r2SCAN+D3(BJ) predicts that a neutral Br interstitial in CsMgBr3 [P63/mmc] (30-atom cell) has a net spin moment of the cell of 1 μB and a largest spin moment on one atom of 0.333 μB.
r2SCAN+D3(BJ)-ATM predicts that Sc substituting for Ba (12-fold site) in Ba2Nb2O7 [P21] (1 in 8) (remark: doubtful) has a net spin moment of the cell of 0.333 μB and a largest spin moment on one atom of 0.055 μB.
rMS-RPBEl gives the neutral point defect Ga_As in chalcopyrite AlAs2Ga (40-atom host supercell) a net spin moment of the cell of 1.921 μB and a largest spin moment on one atom of 0.296 μB.
DFT (PBEsol) predicts that a neutral Sc-on-Ni antisite in ScNiAlO4 [Imma] (28-atom cell) (remark: not the ground state) has a net spin moment of the cell of 5 μB and a largest spin moment on one atom of 1.436 μB.
DFT (PBEsol) gives the point defect H_O (6-fold site) in hexagonal O3Y2 [P-3m1] (dopant: H, 5.56%) (remark: doubtful: the cell isn't fully relaxed) a net spin moment of the cell of 0.539 μB and a largest spin moment on one atom of 0.036 μB.
DFT (PBEsol) predicts that the point defect Ru_Rh in InO6RhSr3 [R-3c] (1 of 4 replaced) has a net spin moment of the cell of 1 μB and a largest spin moment on one atom of 0.600 μB.
DFT (PBEsol) predicts that substitutional vanadium on the Cu site in stannite Cu2GeS4Zn (1 of 10 replaced) (remark: doubtful: the moment doesn't fit the electron count, so bands are partly filled on this k-mesh) has a net spin moment of the cell of 0.988 μB and a largest spin moment on one atom of 0.877 μB.
MS1 gives the point defect Zn_Zr in GeO4Zr [I41/a] (1 of 8 replaced) a net spin moment of the cell of 1.999 μB and a largest spin moment on one atom of 0.192 μB.
DFT (PBEsol) predicts that the point defect Na_Ba in rhombohedral double perovskite Ba2BiO6Ta (1 of 6 replaced) (remark: doubtful: the moment doesn't fit the electron count, so bands are partly filled on this k-mesh) has a net spin moment of the cell of 0.568 μB and a largest spin moment on one atom of 0.050 μB.
LC-ωPBE gives P substituting for Se (next to 3 Ge) in SnGeS2Se2 [P3m1] (1 in 8) a net spin moment of the cell of 1 μB and a largest spin moment on one atom of 0.331 μB.
r2SCAN meta-GGA gives the neutral point defect Na_i in rhombohedral N3Na (32-atom host supercell) a net spin moment of the cell of 1 μB and a largest spin moment on one atom of 0.072 μB.
DFT-LDA gives the neutral point defect V_Mo (site 2 of 3) in Mo3Se4Te4Ti [P3m1] (36-atom host supercell) (remark: doubtful) a net spin moment of the cell of 0.000 μB.
DFT-LDA gives a neutral K vacancy (14-fold site) in K2Li2SSe [P4mm] (24-atom cell) (remark: doubtful) a net spin moment of the cell of 0.398 μB and a largest spin moment on one atom of 0.031 μB.
DFT (PBEsol) predicts that the point defect Au_Mn in HMnNiO3 [Cmc21] (1 of 4 replaced) has a net spin moment of the cell of 4 μB and a largest spin moment on one atom of 3.190 μB.
DFT (PBEsol) gives the point defect Te_As in As2Rb2Sn [Ibam] (1 of 12 replaced) (remark: doubtful: the moment doesn't fit the electron count, so bands are partly filled on this k-mesh) a net spin moment of the cell of 0.889 μB and a largest spin moment on one atom of 0.078 μB.
AM05 gives the point defect P_O in delafossite AgAlO2 [R-3m] (1 of 26 replaced) a net spin moment of the cell of 0.998 μB and a largest spin moment on one atom of 0.288 μB.
DFT (PBEsol) predicts that the point defect Mg_Na in CoCs2F6Na [R-3m] (1 of 4 replaced) has a net spin moment of the cell of 15 μB and a largest spin moment on one atom of 3.045 μB.
DFT-LDA gives the point defect Bi_Se in Ag2Ba2F2SeTe [P4mm] (1 of 4 replaced) (remark: doubtful) a net spin moment of the cell of 0.001 μB and a largest spin moment on one atom of 0.000 μB.
WC gives the point defect Fe_Mg in wurtzite MgTe [P63mc] (1 of 24 replaced) a net spin moment of the cell of 4 μB and a largest spin moment on one atom of 3.377 μB.
DFT (PBEsol) predicts that the neutral point defect As_i in AsSr2 [I4/mmm] (30-atom host supercell) (remark: doubtful) has a net spin moment of the cell of 0.997 μB.
r2SCAN+D3(BJ) gives the neutral point defect V_Sn in 1T-S2Sn (27-atom host supercell) a net spin moment of the cell of 4.001 μB and a largest spin moment on one atom of 0.399 μB.
DFT (PBEsol) predicts that the point defect Pd_Ga in Ga2Se2Te [I41md] (1 of 12 replaced) (remark: doubtful: the moment doesn't fit the electron count, so bands are partly filled on this k-mesh) has a net spin moment of the cell of 0.556 μB and a largest spin moment on one atom of 0.185 μB.
HSE06 hybrid DFT predicts that the neutral point defect V_Au in Au2Cs2S4Sn [Fddd] (36-atom host supercell) has a net spin moment of the cell of 1 μB and a largest spin moment on one atom of 0.318 μB.
vdW-DF2 predicts that a neutral Au vacancy in LaAuBi [P63/mmc] (36-atom cell) (remark: doubtful) has a net spin moment of the cell of 0.325 μB and a largest spin moment on one atom of 0.025 μB.